When Pt_2 cluster on graphene (lowest-energy 3D or upright configuration) is calculated with r2SCAN+rVV10, the shortest Pt-Pt distance within the cluster is 2.33 Å, the shortest distance to a surface C atom is 2.26 Å, the net Bader charge on the cluster is -0.07 e, the net Hirshfeld spin moment on the cluster is 1.7 μB and the adhesion energy against the free cluster frozen in this shape (positive if bound) is 1.31 eV.
When a 6-atom Pt cluster on monolayer WS2 (lowest heaped or upright form) is calculated with r2SCAN+rVV10, the shortest Pt-Pt distance within the cluster is 2.50 Å, the shortest distance to a surface S atom is 2.17 Å, the net Bader charge on the cluster is -0.05 e, the net Hirshfeld spin moment on the cluster is 1.9 μB and the adhesion energy against the free cluster frozen in this shape (positive if bound) is 5.75 eV.
When 5-atom Pt cluster on the W(110) surface (lowest-energy flat-lying configuration) is calculated with r2SCAN+rVV10, the shortest Pt-Pt distance within the cluster is 2.71 Å, the shortest distance to a surface W atom is 2.52 Å, the net Bader charge on the cluster is -3.68 e, the net Hirshfeld spin moment on the cluster is 0.0 μB and the adhesion energy against the free cluster frozen in this shape (positive if bound) is 26.41 eV.
We ran DFT-PBEsol on Pt_5 on clean Ti-terminated TiN(111) (lowest-energy flat-lying configuration) (remark: includes a change of the slab's own moment; the slab's magnetism may be an artefact) and found that its shortest Pt-Pt distance within the cluster is 2.86 Å, its shortest distance to a surface Ti atom is 2.44 Å, its net Bader charge on the cluster is -4.77 e, its net Hirshfeld spin moment on the cluster is 0.0 μB and its adhesion energy against the free cluster frozen in this shape (positive if bound) is 28.60 eV.
When 4-atom Pt cluster on the Ta(110) surface (lowest-energy flat-lying configuration) is calculated with r2SCAN+rVV10, the shortest Pt-Pt distance within the cluster is 2.80 Å, the shortest distance to a surface Ta atom is 2.54 Å, the net Bader charge on the cluster is -3.70 e, the net Hirshfeld spin moment on the cluster is 0.0 μB and the adhesion energy against the free cluster frozen in this shape (positive if bound) is 24.27 eV.
When the GaAs(110)-supported Pt_2 cluster (bare support) (lowest-energy configuration found, surface reaction allowed) is calculated with r2SCAN+rVV10 (remark: an atom lies within the surface; it reacts with the surface, and a lower structure may well be missing), the shortest Pt-Pt distance within the cluster is 2.81 Å, the shortest distance to a surface Ga atom is 2.36 Å, the net Bader charge on the cluster is -1.13 e, the net Hirshfeld spin moment on the cluster is 0.0 μB and the adhesion energy against the free cluster frozen in this shape (positive if bound) is 8.17 eV.
When a cluster of 2 Pt atoms on a single layer of 1T-SnS2 (lowest-energy configuration found, surface reaction allowed) is calculated with r2SCAN+rVV10 (remark: it reacts with the surface, and a lower structure may well be missing), the shortest Pt-Pt distance within the cluster is 2.66 Å, the shortest distance to a surface S atom is 2.25 Å, the net Bader charge on the cluster is -0.01 e, the net Hirshfeld spin moment on the cluster is 0.0 μB and the adhesion energy against the free cluster frozen in this shape (positive if bound) is 7.49 eV.
We ran r2SCAN+rVV10 on a 4-atom platinum cluster on oxygen-covered Ru(0001) (1/4 monolayer, hcp hollows, 2×2) (lowest-energy 3D or upright configuration) (remark: the slab's magnetism may be an artefact) and found that its shortest Pt-Pt distance within the cluster is 2.57 Å, its shortest distance to a surface Ru atom is 2.58 Å, its net Bader charge on the cluster is -0.54 e, its net Hirshfeld spin moment on the cluster is 0.0 μB and its adhesion energy against the free cluster frozen in this shape (positive if bound) is 9.50 eV.
We ran r2SCAN+rVV10 on Pt_3 cluster on 1L-MoS2 (lowest-energy flat-lying configuration) and found that its shortest Pt-Pt distance within the cluster is 2.79 Å, its shortest distance to a surface S atom is 2.23 Å, its net Bader charge on the cluster is 0.11 e, its net Hirshfeld spin moment on the cluster is 0.0 μB and its adhesion energy against the free cluster frozen in this shape (positive if bound) is 4.58 eV.
We ran r2SCAN+rVV10 on a 4-atom Pt cluster on Cu(111) (lowest heaped or upright form) (remark: the heaped form may be barely stable, or a saddle) and found that its shortest Pt-Pt distance within the cluster is 2.54 Å, its shortest distance to a surface Cu atom is 2.44 Å, its net Bader charge on the cluster is -0.89 e, its net Hirshfeld spin moment on the cluster is 1.7 μB and its adhesion energy against the free cluster frozen in this shape (positive if bound) is 8.86 eV.
When Pt_4 on bare β-Mo2N-type tetragonal W2N(001) (lowest-energy 3D or upright configuration) is calculated with DFT-PBEsol (remark: the surface is metastable, as it has a lower form), the shortest Pt-Pt distance within the cluster is 2.45 Å, the shortest distance to a surface W atom is 2.55 Å, the net Bader charge on the cluster is -1.86 e, the net Hirshfeld spin moment on the cluster is 0.0 μB and the adhesion energy against the free cluster frozen in this shape (positive if bound) is 12.61 eV.
We ran r2SCAN+rVV10 on a 2-atom Pt cluster on the bare, p(2×2)-reconstructed Si(100) surface with buckled dimers (lowest-energy configuration found, surface reaction allowed) (remark: it reacts with the surface, and a lower structure may well be missing) and found that its shortest Pt-Pt distance within the cluster is 2.55 Å, its shortest distance to a surface Si atom is 2.36 Å, its net Bader charge on the cluster is -2.23 e, its net Hirshfeld spin moment on the cluster is 0.0 μB and its adhesion energy against the free cluster frozen in this shape (positive if bound) is 8.67 eV.
We ran r2SCAN+rVV10 on a 5-atom Pt cluster on Mo(110) (lowest heaped or upright form) and found that its shortest Pt-Pt distance within the cluster is 2.59 Å, its shortest distance to a surface Mo atom is 2.46 Å, its net Bader charge on the cluster is -2.84 e, its net Hirshfeld spin moment on the cluster is 0.0 μB and its adhesion energy against the free cluster frozen in this shape (positive if bound) is 18.04 eV.
When the AlN(10-10)-supported Pt_3 cluster (bare support) (lowest-energy flat-lying configuration) is calculated with r2SCAN+rVV10, the shortest Pt-Pt distance within the cluster is 2.59 Å, the shortest distance to a surface N atom is 2.05 Å, the net Bader charge on the cluster is -1.15 e, the net Hirshfeld spin moment on the cluster is 1.5 μB and the adhesion energy against the free cluster frozen in this shape (positive if bound) is 8.72 eV.
When a 2-atom Pt cluster on bare wurtzite ZnO(10-10) (lowest heaped or upright form) is calculated with r2SCAN+rVV10, the shortest Pt-Pt distance within the cluster is 2.31 Å, the shortest distance to a surface O atom is 2.01 Å, the net Bader charge on the cluster is -0.07 e, the net Hirshfeld spin moment on the cluster is 1.9 μB and the adhesion energy against the free cluster frozen in this shape (positive if bound) is 2.66 eV.
We ran r2SCAN+rVV10 on a 2-atom Pt cluster on bare β-Si3N4(0001) (lowest flat-lying form) (remark: the surface is metastable, as it has a lower form) and found that its shortest Pt-Pt distance within the cluster is 2.58 Å, its shortest distance to a surface N atom is 1.97 Å, its net Bader charge on the cluster is -0.38 e, its net Hirshfeld spin moment on the cluster is 0.0 μB and its adhesion energy against the free cluster frozen in this shape (positive if bound) is 8.53 eV.